Computed values

zinc-blende InP (space group F-43m), P on In's site next to Si on In's site, charge +2, spin 1/2, about Cs symmetry, nucleus: In with 4 P at 2.54 to 2.62 Å, 2.62 Å from the atom with the most spin, mean of 2 alike | DD-PBE0 on HSE06 geometries (remark: the isotropic part lacks core polarization) | Fermi contact hyperfine parameter a of ¹¹⁵In: -43.4 MHz | axial component of the ¹¹⁵In hyperfine tensor, (A∥ − a$_{iso}$)/2: 1.18 MHz
bixbyite In2O3 (space group Ia-3), N on O's site next to Zn on In's site, charge -1, spin 1/2, on the In site with 6 O at a mean 2.19 Å, about C1 symmetry, nucleus: In with 1 N at 2.16 Å and 5 O at 2.18 to 2.24 Å, 2.16 Å from the atom with the most spin | PBEsol on HSE06 geometries (remark: the isotropic part lacks core polarization) | Fermi contact hyperfine parameter a of ¹¹⁵In: -198 MHz | axial component of the ¹¹⁵In hyperfine tensor, (A∥ − a$_{iso}$)/2: -2.22 MHz